{"formula": "gaseous Hf(C5H4Me)2Cl2", "case": "from the crystal with space group Pnma, 4 formula units per primitive cell", "xc": "rev-vdW-DF2", "dipole moment [D]": 3.68, "mean Hf-Cl bond length [Å]": 2.406, "mean Hf-C bond length [Å]": 2.506}
{"formula": "α-quartz silicon dioxide", "sg": "No. 154", "case": "C-Cu pair (C_O–Cu_i), charge -1, atom: C with 3 Si at 1.75 Å, part of the defect", "xc": "DFT (r2SCAN)", "Bader charge of C (ground state) [e]": -2.78}
{"formula": "gaseous Sn(dmamp)", "case": "name: (1-dimethylamino-2-methyl-2-propoxo)tin", "xc": "r2SCAN-D4//ωB97X-D3(BJ)", "remark": "not checked against measurements", "vertical ionization energy [eV]": 5.50, "adiabatic ionization energy [eV]": 5.38, "adiabatic electron affinity (the anion is rearranged) [eV]": 0.56, "anion vertical detachment energy (the anion is rearranged) [eV]": 1.21}
{"formula": "Ta on the Al site at the Σ3 (112)[1-10] symmetric tilt grain boundary of CsCl-type NiAl", "case": "2.49 solute atoms per nm²", "xc": "DFT (r2SCAN)", "shortest Ta-Ni distance [Å]": 2.47, "shortest Ta-Al distance [Å]": 2.87, "Bader charge of the Ta solute [e]": 1.14, "expansion normal to the boundary, relative to the clean one [Å]": 0.07}